compound, symmetry, system, theory, remark, result
K₂SrCr₂O₈, R-3m, "V_Cr×, 26-atom simulation cell", DFT (PBEsol), doubtful: the cell's symmetry or starting geometry may have kept it from a lower structure, total magnetic moment per cell 6 μ_B; maximum spin magnetic moment on a single atom 1.451 μ_B
YSc₄AlN₆, Pmm2, "V_Y×, 48-atom simulation cell", DFT (PBEsol), doubtful, total magnetic moment per cell 0.094 μ_B; maximum spin magnetic moment on a single atom 0.038 μ_B
wolframite-type nickel(II) molybdate, P2/c, "Ca_Mo, 12.5% Ca-doped", PBEsol+SOC, not the ground state, total magnetic moment per cell 11.98 μ_B; maximum spin magnetic moment on a single atom 1.442 μ_B; maximum on-site orbital magnetic moment (absolute value) 0.137 μ_B
MnHfF₆, Fm-3m, "Nb_Hf, substitution level 1/4", r2SCAN+rVV10, -, total magnetic moment per cell 21 μ_B; maximum spin magnetic moment on a single atom 4.435 μ_B
cubic zirconium pyrovanadate, Pa-3, "H_O (next to 1 V), substitution level 1/28", DFT (PBEsol), "doubtful: the moment doesn't fit the electron count, so bands are partly filled on this k-mesh", total magnetic moment per cell 0.850 μ_B; maximum spin magnetic moment on a single atom 0.333 μ_B
LaNbO4, I41/a, "Hf substituting for Nb, 1 in 8", DFT (PBEsol), -, total magnetic moment per cell 0.990 μ_B; maximum spin magnetic moment on a single atom 0.096 μ_B
alpha-calcium difluoride, -, "Ti_Ca, substitution level 1/16", DFT-LDA, -, total magnetic moment per cell 2 μ_B; maximum spin magnetic moment on a single atom 1.709 μ_B
α-divanadium pentoxide, -, "Mg_V, 25% Mg-doped", DFT (PBEsol), "doubtful: the cells may differ in a second way, such as a distortion that only some of them made, so their differences needn't come from the stated change", total magnetic moment per cell 1 μ_B; maximum spin magnetic moment on a single atom 0.350 μ_B
Cs4Fe2O5, C2/c, "neutral O vacancy (site 2 of 3), 44-atom cell", r2SCAN+rVV10, not the ground state, total magnetic moment per cell 38 μ_B; maximum spin magnetic moment on a single atom 3.728 μ_B
tavorite FeSO₄F, C2/c, "N_O (site 1 of 2), substitution level 1/16", LDA+U, not the ground state, total magnetic moment per cell 19 μ_B; maximum spin magnetic moment on a single atom 4.229 μ_B
KInCl₃, R-3, "Pb_In (site 2 of 2), 25% Pb-doped", DFT (r2SCAN), -, total magnetic moment per cell 1 μ_B; maximum spin magnetic moment on a single atom 0.331 μ_B
Ca₃Cu₂Zn₂P₄, P-3m1, "Zn_P× (4-fold site), 44-atom simulation cell", DFT (r2SCAN), doubtful, total magnetic moment per cell 0.960 μ_B
CaCrF₅, C2/c, "Br_F (site 2 of 3), substitution level 1/20", DFT (r2SCAN), -, total magnetic moment per cell 12 μ_B; maximum spin magnetic moment on a single atom 2.525 μ_B
YBiO₂F₂, P-4m2, "V_Y×, 24-atom simulation cell", vdW-DF2, -, total magnetic moment per cell 1 μ_B; maximum spin magnetic moment on a single atom 0.185 μ_B
SrPbSe2, P4/mmm, "Bi substituting for Pb, 1 in 8", TASK, doubtful, total magnetic moment per cell 0.991 μ_B
V₂NbMoTe₈, Pmm2, "Sn_V (site 1 of 2), substitution level 1/4", rVV10, doubtful, total magnetic moment per cell 3.82 μ_B
YSc₃Al₂N₆, P2/m, "V_Al×, 24-atom simulation cell", MS1, -, total magnetic moment per cell 2.956 μ_B; maximum spin magnetic moment on a single atom 0.429 μ_B
iron disilicide (FeSi₂), Cmce, "Ir_Fe (site 1 of 2), substitution level 1/8", AM05, -, total magnetic moment per cell 0.994 μ_B; maximum spin magnetic moment on a single atom 0.174 μ_B
Rb₂HgC₄N₄, I4₁/amd, "C_N×, 44-atom simulation cell", DFT (r2SCAN), -, total magnetic moment per cell 1 μ_B; maximum spin magnetic moment on a single atom 0.201 μ_B
dilithium oxide (Li₂O), Fm-3m, "Be_Li, substitution level 1/32", DFT (r2SCAN), "doubtful: the moment doesn't fit the electron count, so bands are partly filled on this k-mesh", total magnetic moment per cell 0.704 μ_B; maximum spin magnetic moment on a single atom 0.006 μ_B
ilmenite-type zinc metatitanate, -, "Ir_Ti, substitution level 1/8", EV93, -, total magnetic moment per cell 0.999 μ_B; maximum spin magnetic moment on a single atom 0.651 μ_B
Hf₂Zr₃TiN₆, C2/m, "vanadium at the hafnium position, substitution level 1/6", DFT (r2SCAN), doubtful, total magnetic moment per cell 1.143 μ_B
Ta₂Nb₃V₂N₇, P3m1, "Cl_N (site 4 of 7), 14.3% Cl-doped", DFT (r2SCAN), doubtful, total magnetic moment per cell 0.160 μ_B; maximum spin magnetic moment on a single atom 0.224 μ_B
Mg₂Nb₂O₇, P-1, "Mg_Nb× (6-fold site), 44-atom simulation cell", DFT (r2SCAN), -, total magnetic moment per cell 3 μ_B; maximum spin magnetic moment on a single atom 1.305 μ_B